Simulation summary

BaIr2GaB in I4mm
functional: r2SCAN meta-GGA
ε_2^inter(0.5 eV): 6.7
ε_2^inter(0.75 eV): 8.3
ε_2^inter(1 eV): 13
ε_2^inter(1.25 eV): 23
ε_2^inter(1.5 eV): 25
ε_2^inter(2 eV): 13